Task: estimate the LDA result for a CdCl2 layer stacked antiparallel on GaSe and sliding from the AbbA BaC to the AbbA CbA configuration (anion positions in capital letters, lowest plane first, strained to remove the lattice mismatch) (remark: not checked against measurements).
Answer: in-plane lattice parameter a 3.719 Å, change in the electrostatic potential rise from the vacuum below to the vacuum above 26.7 mV, out-of-plane 2D switchable polarisation (magnitude of ΔP_z/2) 0.118 pC/m, barrier for layer sliding away from the AbbA BaC registry 12.71 meV per unit cell, sliding barrier per area (out of AbbA BaC stacking) 1.061 meV/Å² and sliding barrier out of AbbA CbA stacking 11.83 meV per unit cell

Q: What does r²SCAN give for monolayer Al2SSe2 in the α-In2Se3 structure with atomic sequence S–Al–Se–Al–Se from bottom to top (geometry optimized from a polar guess, CN 4 metal at the bottom and CN 6 metal at the top) (remark: not checked against measurements; another form is lower than the polar one)?
A: The in-plane lattice parameter a is 3.690 Å, the separation of the two outermost atomic planes is 6.08 Å, the height of the middle anion above the metals' mean is 0.349 Å, the vertical 2D polarization (up is positive) is -17.88 pC/m and the ΔV (vacuum above minus vacuum below) is -2.019 V.

Task: estimate the optB86b-vdW result for a parallel bilayer heterostructure with the top MgCl2 layer translated over the bottom GaS layer from AbbA BcA to AbbA CaB stacking (anion positions in capital letters, lowest plane first, strained to remove the lattice mismatch) (remark: not checked against measurements).
Answer: in-plane lattice parameter a 3.603 Å, change in the electrostatic potential rise from the vacuum below to the vacuum above -2.0 mV, out-of-plane 2D switchable polarisation (magnitude of ΔP_z/2) 0.009 pC/m and peak interlayer shear stress (out of AbbA CaB stacking) 239 MPa

Q: What does LDA give for α-In2Se3-prototype monolayer AlGaSSe2 (top to bottom Se-Ga-S-Al-Se) (geometry optimized from a polar guess, CN 4 metal at the bottom and CN 6 metal at the top) (remark: not checked against measurements; another form is lower than the polar one)?
A: The in-plane lattice parameter a is 3.688 Å, the separation of the two outermost atomic planes is 6.05 Å, the height of the middle anion above the metals' mean is 0.337 Å, the vertical 2D polarization (up is positive) is -12.20 pC/m and the ΔV (vacuum above minus vacuum below) is -1.378 V.

Q: What does optB86b-vdW give for a bilayer of BiTeI (Te-Bi-I from the bottom) on BiTeI (I-Bi-Te from the bottom) sliding from AcB CaB to AcB AbC stacking (stacking written from the bottom layer up, anion sites capitalized) (remark: not checked against measurements)?
A: The lattice constant a (taken from the isolated layer and kept fixed) is 4.341 Å, the change in the electrostatic potential rise from the vacuum below to the vacuum above is 99.8 mV, the out-of-plane 2D switchable polarisation (magnitude of ΔP_z/2) is 0.442 pC/m, the monolayer 2D elastic constant C11 is 28.8 N/m and the monolayer 2D elastic constant C12 is 8.2 N/m.

Task: estimate the r²SCAN+rVV10 result for a GaSe multilayer of 4 layers with stacking sequence AbbA, CaaC, AbbA, BccB (stacking written from the bottom layer up, anion sites capitalized).
Answer: lattice constant a (taken from the isolated layer and kept fixed) 3.751 Å

Task: estimate the rev-vdW-DF2 result for a bilayer of GaSe-type Ga2SSe (Se-Ga-Ga-S from the bottom) on PtSe2 sliding from AbC AccA to AbC BaaB stacking (anion positions in capital letters, lowest plane first, strained to remove the lattice mismatch) (remark: not checked against measurements).
Answer: in-plane lattice parameter a 3.702 Å, change in the electrostatic potential rise from the vacuum below to the vacuum above -120.1 mV and out-of-plane 2D switchable polarisation (magnitude of ΔP_z/2) 0.532 pC/m

Q: What does PBEsol give for an α-In2Se3-type monolayer of AlInTe3 (Te-Al-Te-In-Te from the bottom) (relaxed from a polar start, fourfold metal below and sixfold above) (remark: not checked against measurements; another form is lower than the polar one)?
A: The in-plane lattice parameter a is 4.209 Å, the separation of the two outermost atomic planes is 7.06 Å, the height of the middle anion above the metals' mean is 0.357 Å, the vertical 2D polarization (up is positive) is -8.92 pC/m and the ΔV (vacuum above minus vacuum below) is -1.007 V.